- sapphire (aluminum oxide), oxygen self-interstitial complexed with a chlorine-for-oxygen substitution (O_i–Cl_O), charge 0, spin 1/2, about C1 symmetry, nucleus: O with 3 Al at 1.84 to 1.95 Å and 1 O at 1.86 Å, part of the defect and with the most spin: HSE06 (remark: this charge is never the stable one) isotropic ¹⁷O hyperfine coupling a -64.6 MHz, axial ¹⁷O hyperfine coupling b (A∥ = a + 2b) -85.5 MHz, quadrupole coupling eQVzz/h of ¹⁷O -6.05 MHz, field-gradient asymmetry η 0.51, net spin on the atom (in its Voronoi cell) 0.482 electrons, net s spin on the atom (in its PAW sphere) 0.011 electrons
- rock salt AlN with C on 4.17% of the anion sites and O on 4.17% of the anion sites, stress-free, Al48C2N44O2 cell: r²SCAN+rVV10 (remark: this method missed its lab check) energy relative to the wurtzite phase 292.5 meV per formula unit
- amorphous In-Ga-Zn oxide (In:Ga:Zn = 1:2:1), O atom (bonded to 1 In and 2 Ga; 3.30 Å from the defect) at an O vacancy holding one H (charge -1; as H on metal; the missing O was bonded to 1 In, 1 Ga and 1 Zn; nearest metals Ga at 1.8 Å, Zn at 2.1 Å, In at 2.6 Å, Zn at 3.0 Å and Ga at 3.2 Å): r2SCAN (remark: such values missed their lab check; a learned potential made the glass; it may ionize in a larger cell; metals trap two of the electrons, and in HSE06 such forms are almost never as stable as charge +1) quadrupole coupling C_Q of ¹⁷O 5.61 MHz, field-gradient asymmetry η 0.85
- cyclo[C(O)CCH2CHCHCHCHCH]* + O* → cyclo[C(O)CCH2CHCHCCHCH]* + OH* on Rh(100): r²SCAN+rVV10//rev-vdW-DF2 (remark: not checked against measurements) reaction energy (each species adsorbed separately) -0.23 eV